Calculated properties

r²SCAN+SOC run on orthorhombic BaSrPt2Sn6 [Amm2] finished: cell volume per atom = 26.7 Å^3/atom
DFT (PBEsol) run on trigonal Mg3ZnSeTe3 [P3m1] finished: orientationally averaged effective hole mass (harmonic average) = 0.356 m0, median of the optical transition energies = 4.849 eV
hybrid DFT (HSE06) run on hexagonal TiTe [P-6m2] finished: average DOS within approximately ±0.2 eV of the Fermi level = 0.171 states/eV per atom, avg. Fermi velocity v_F = 2.994 10⁵ m/s
HSE12s run on AlB2-type MnB2 (remark: not the ground state) finished: calculated VBM–CBM gap = 0.00 eV; vs experiment: band gap = 0 eV (a metal, no gap)
rev-vdW-DF2 run on trigonal Sn3S4Te2 [P3m1] finished: cell volume per atom = 25.7 Å^3/atom
DFT (r2SCAN) run on tetragonal K2CdSiS4 [I-42m] finished: cell volume per atom = 27.9 Å^3/atom
DFT (PBEsol) run on trigonal In5AlP3Sb3 [P3m1] finished: arithmetic mean of the Voigt and Reuss shear moduli = 24.82 GPa, Hill Young's modulus E_H = 64.51 GPa, elastic modulus C11 = 90.14 GPa, elastic modulus C12 = 37.99 GPa, elastic modulus C13 = 30.71 GPa, elastic modulus C33 = 103.5 GPa
hybrid DFT (HSE06) run on triclinic PbCd2ZnSe4 [P1] finished: unit cell dimension a = 7.452 Å, lattice constant b = 8.395 Å, unit-cell parameter c = 8.624 Å, D_calc = 5.988 g/cm3, mean distance to the closest neighbouring atom = 2.592 Å
hybrid DFT (HSE06) run on hexagonal La2O3 [P-3m1], +3.6% [11-20]/[1-100] shear strain finished: calculated lowest direct band-gap energy E_dir = 5.444 eV, E(ε) − E(0) = 2.921 meV per atom, shear component of the stress tensor = 1.578 GPa; vs experiment: La2O3 (C-form, Ia-3): optical gap = 5.6 eV (film, onset of strong absorption, UV absorption edge)
GW (G0W0@r²SCAN) run on orthorhombic PbGaBO4 [Pnma] finished: calculated VBM–CBM gap = 4.65 eV
PET-OMat-S (machine-learned potential) run on TlInMnSnI6 [R3] (remark: without LO-TO splitting) finished: ω_max(Γ) = 116 1/cm
PBEsol+D3(BJ) run on tetragonal Ba2LiAg3Al4 [P-4m2], lattice fixed to that of Ba2LiAg3Sn4 finished: average DOS within approximately ±0.2 eV of the Fermi level = 0.764 states/eV per atom